Computed values

At the r2SCAN level, L11 NiCu [R-3m] shows a ΔE_f of 0.05 eV atom⁻¹.
At the PBE level, ordered MgTe0.75Se0.25 [P-43m, cubic] shows a ΔE_f of -0.96 eV atom⁻¹.
At the PBEsol level, SnPbSi4Ge6 [Cm] shows a ΔE_f of 0.09 eV atom⁻¹.
At the PBEsol level, Ruddlesden-Popper Ba2PbO4 (remark: doubtful: it includes the strain energy of another functional's geometry) shows a ΔE_f of -2.05 eV atom⁻¹.
At the WC level, BiLaO3 [R3c, rhombohedral] (remark: doubtful: it includes the strain energy of another functional's geometry) shows a ΔE_f of -2.28 eV atom⁻¹.
According to SCAN, TaWCN [Pmm2, orthorhombic] (remark: doubtful: it includes the strain energy of another functional's geometry) has a ΔE_f of -0.66 eV atom⁻¹.
According to PBEsol, Co4SiV [Pmc21, orthorhombic] has a ΔE_f of -0.37 eV atom⁻¹.
At the PBEsol level, ordered AlAs0.25Sb0.75 [P-43m, cubic] shows a ΔE_f of -0.17 eV atom⁻¹.
According to PBE+D3(BJ), 2H-VS2 [P63/mmc, hexagonal] has a ΔE_f of -0.99 eV atom⁻¹.
According to r2SCAN, MoSiC2 [P3m1, trigonal] has a ΔE_f of 0.21 eV atom⁻¹.
According to PBE, CsTlClBr [P4mm, tetragonal] has a ΔE_f of -1.47 eV atom⁻¹.
According to LDA, a sheet of CdTiCl6 [C2, monoclinic] (1L nanosheet) (remark: doubtful: it includes the strain energy of another functional's geometry) has a ΔE_f of -1.52 eV atom⁻¹.
At the SevenNet-0 (machine-learned potential) level, ordered Mg0.75Zn0.25O [Cmmm, orthorhombic] shows a ΔE_f of -2.39 eV atom⁻¹.
According to rev-vdW-DF2, PdNb2S3Se3 [Cm] has a ΔE_f of -0.86 eV atom⁻¹.
According to r²SCAN+rVV10, CoPtNi2Si4 [P21/m, monoclinic] (remark: doubtful: it includes the strain energy of another functional's geometry) has a ΔE_f of -0.53 eV atom⁻¹.
At the rev-vdW-DF2 level, BaNCSCl [P21/m, monoclinic] shows a ΔE_f of -1.26 eV atom⁻¹.
According to AM05, MgCrO4 [I41/amd, tetragonal] (remark: doubtful: it includes the strain energy of another functional's geometry) has a ΔE_f of -2.13 eV atom⁻¹. Experiment gives MgCrO4 (phase not stated) a formation enthalpy of -1342.8 kJ/mol (298 K).
At the LDA level, CoNiSi2 [Pmc21, orthorhombic] (remark: doubtful: it includes the strain energy of another functional's geometry) shows a ΔE_f of -0.54 eV atom⁻¹.
At the PBE level, rock salt BaSe shows a ΔE_f of -2.06 eV atom⁻¹. As measured, it has a formation enthalpy of -89 kcal/mol (298.15 K).
At the MACE-MPA-0 (machine-learned potential) level, TaPtS3Se [Pm, monoclinic] (remark: doubtful: it includes the strain energy of another functional's geometry) shows a ΔE_f of -0.60 eV atom⁻¹.
At the MACE-MPA-0 (machine-learned potential) level, ordered W0.75Mo0.25 [Cmmm, orthorhombic] shows a ΔE_f of 0.00 eV atom⁻¹.
According to PBEsol, Ga2NP [R3m, rhombohedral] has a ΔE_f of -0.24 eV atom⁻¹.
At the SCAN level, ScGaO3 [R-3] (remark: doubtful: it includes the strain energy of another functional's geometry) shows a ΔE_f of -2.90 eV atom⁻¹.
According to rev-vdW-DF2, a sheet of ordered HfS0.5Se0.5Te [Cm, monoclinic] (1L nanosheet) (remark: doubtful: it includes the strain energy of another functional's geometry) has a ΔE_f of -1.13 eV atom⁻¹.
At the PET-MAD-S 1.6 (machine-learned potential) level, AlB3N4 [P-6m2, hexagonal] (remark: doubtful: it includes the strain energy of another functional's geometry) shows a ΔE_f of -0.70 eV atom⁻¹.
At the rVV10 level, RhCuAl2 [P4/mmm, tetragonal] (remark: doubtful: it includes the strain energy of another functional's geometry) shows a ΔE_f of -0.61 eV atom⁻¹.
According to LDA, a sheet of AlCl3 [C2/m, monoclinic] (1L nanosheet) has a ΔE_f of -1.85 eV atom⁻¹.
According to MACE-MPA-0 (machine-learned potential), CoAl2 [P-3m1] has a ΔE_f of -0.06 eV atom⁻¹.
According to PBEsol, BaSrHfTiO6 [F-43m] (remark: doubtful: it includes the strain energy of another functional's geometry) has a ΔE_f of -3.29 eV atom⁻¹.
According to PBEsol, Ta2Nb4O15 [Cm, monoclinic] has a ΔE_f of -2.78 eV atom⁻¹.
At the PBE level, BaSr3Sc2Nb2O12 [P4mm] shows a ΔE_f of -3.07 eV atom⁻¹.
According to PW91, Pb3Ge2Si [P3m1, trigonal] has a ΔE_f of 0.31 eV atom⁻¹.